{"formula": "(1 0 0) ordered Rb0.5Li0.5Br surface", "sg": "Immm", "case": "slab thickness = 10.7 Å", "xc": "HSE12s", "calculated band gap [eV]": 5.1}
{"formula": "H4I2MgO2", "sg": "C2/m", "case": "Te_I defect, sublattice concentration 1/6", "xc": "PBEsol", "substitutional energy [eV]": 2.6}
{"formula": "PtW", "sg": "Pmma", "xc": "EAM (force field)", "mean atomic volume [Å^3/atom]": 17}
{"formula": "PtBiSe", "sg": "P213", "case": "(001) surface, 6.4 Å film", "xc": "r²SCAN+SOC", "E_vac − E_CBM [eV]": 4.4}
{"formula": "LaNiAl4Ge2", "sg": "R-3m", "case": "neutral Ge vacancy, 32-atom cell, from the pure elements", "xc": "PET-OMAD-S (machine-learned potential)", "energy of formation [eV]": 1.8}
{"formula": "Hf3In2PdPt2Zn", "sg": "Cm", "xc": "HISS", "density of states within about 0.4 eV of the Fermi energy [states/eV per atom]": 0.228}
{"formula": "HfO8RuTi2", "sg": "Pmmm", "case": "Cr_Ti defect (site 2 of 2), sublattice concentration 1/6", "xc": "PBEsol", "remark": "not the ground state; doubtful: the cell isn't fully relaxed", "density of states within about 0.4 eV of the Fermi energy [states/eV per atom]": 0.380, "spin polarization P close to the Fermi level [%]": -8.86, "total magnetic moment per cell [μ_B]": 7.368, "max. atomic spin moment m_s [μ_B]": 2.151}
{"formula": "CrB-type YGe", "sg": "Cmcm", "case": "(100) surface, 8.5 Å film", "xc": "r²SCAN+rVV10", "work function [eV]": 3.9}
{"formula": "Nb5Si3", "sg": "Fmmm", "case": "vanadium-on-Si substitution (10-fold site), sublattice concentration 1/12", "xc": "r²SCAN", "unit cell dimension a [Å]": 9.332, "lattice constant b [Å]": 9.328, "c lattice constant [Å]": 11.93, "mean dopant-site bond length (CN = 10) [Å]": 2.792, "ΔV/V (per-atom volumes) [%]": 0.775}
{"formula": "Ag4Ge2Sc3", "sg": "P31m", "case": "N_i^{×} defect, 27-atom supercell", "xc": "r²SCAN", "density of states within about 0.4 eV of the Fermi energy [states/eV per atom]": 0.431}
{"formula": "HfPt4Sb4Zr2", "sg": "I-42m", "xc": "HSE06", "calculated width of the largest electronic gap close to E_F [eV]": 1.270, "calculated energy separation between the highest filled and lowest empty states [eV]": 1.270}
{"formula": "Co2Te2Y7", "sg": "Imm2", "case": "S_Te defect (8-fold site), sublattice concentration 1/6", "xc": "LDA", "density of states within about 0.4 eV of the Fermi energy [states/eV per atom]": 0.925}
{"formula": "tetragonal perovskite HfO3Sr", "case": "Ti_Hf defect, sublattice concentration 1/6", "xc": "r²SCAN", "calculated width of the largest electronic gap close to E_F [eV]": 3.248, "calculated energy separation between the highest filled and lowest empty states [eV]": 3.248, "measured": "undoped HfO3Sr (cubic perovskite, Pm-3m): band gap 6.1 eV"}
{"formula": "Cd5ZnS2Se4", "sg": "Cm", "case": "neutral Cd vacancy (site 3 of 5), 36-atom cell, from the pure elements", "xc": "MACE-MPA-0+D3(BJ) (machine-learned potential)", "energy of formation [eV]": 2.3}
{"formula": "(1 0 0) LaO2TeY surface", "sg": "I4mm", "case": "slab thickness = 4.0 Å", "xc": "MACE-MPA-0 (machine-learned potential)", "E_surf [J/m²]": 0.6}
{"formula": "(1 0 0) ClCsO2 surface", "sg": "Cmcm", "case": "slab thickness = 16.2 Å", "xc": "r²SCAN", "average distance from each atom to its closest neighbor [Å]": 1.952, "slab thickness between the outermost nuclei [Å]": 15.54, "separation of the closest pair of atoms [Å]": 1.558}
{"formula": "BN4Zr5", "sg": "I4/m", "xc": "PET-MAD-S 1.6 (machine-learned potential)", "Voigt–Reuss–Hill shear modulus [GPa]": 152.6, "Hill-averaged Young's modulus [GPa]": 372.2, "elastic stiffness coefficient c11 [GPa]": 461.6, "elastic stiffness coefficient c12 [GPa]": 114.3, "elastic stiffness coefficient c13 [GPa]": 86.31, "elastic stiffness coefficient c33 [GPa]": 490.9}
{"formula": "CsNaMgO2", "sg": "C2/c", "case": "(110) surface, 10.0 Å film", "xc": "PBEsol", "E_surf [J/m²]": 0.4}
{"formula": "(0 1 0) CHf4N surface", "sg": "Cmmm", "case": "slab thickness = 3.8 Å", "xc": "LDA", "calculated band gap [eV]": 0.0}
{"formula": "ordered BaTe0.75Se0.25", "sg": "Im-3m", "xc": "WC", "average electron effective mass [m₀]": 0.25}
{"formula": "BiO7SbSi2", "sg": "C2", "xc": "r²SCAN", "mean atomic volume [Å^3/atom]": 14}
{"formula": "α-quartz GeO2", "case": "Cd_Ge defect, with 16.7% cadmium", "xc": "r²SCAN", "unit cell dimension a [Å]": 4.952, "c lattice constant [Å]": 6.197, "mean dopant-site bond length (CN = 4) [Å]": 2.173, "ΔV/V (per-atom volumes) [%]": 6.802}
{"formula": "BeZn3SeTe3", "sg": "Cm", "case": "(010) surface, 6.2 Å film", "xc": "HSE06", "E_vac − E_CBM [eV]": 3.3}
{"formula": "Nb7ReRh8", "sg": "Fmmm", "case": "short dopant–dopant distance", "xc": "CHGNet 0.3.0 (machine-learned potential)", "energy change ΔE on forming the pair from isolated defects [eV]": 0.212}